DFT-r2SCAN predicts that a Pt substitutional on Zr (PtZr) in polar orthorhombic zirconium(IV) oxide (remark: the spin is unsure) has a local moment on the Pt atom (charge +2, in its PAW sphere) of 0.61 μB, a local moment on the Pt atom (charge +1, in its PAW sphere) of 0.34 μB and a local moment on the Pt atom (charge -1, in its PAW sphere) of 0.62 μB. DFT-r2SCAN predicts that a Pt substitutional on Si (PtSi) in 4H-carborundum (space group P63mc) (Wyckoff 2b site, 4-fold coordinated by C, mean neighbour distance 1.89 Å) (remark: the spin is unsure) has a local moment on the Pt atom (charge 0, in its PAW sphere) of 0.63 μB, a local moment on the Pt atom (charge -1, in its PAW sphere) of 0.98 μB and a local moment on the Pt atom (charge -2, in its PAW sphere) of 0.69 μB.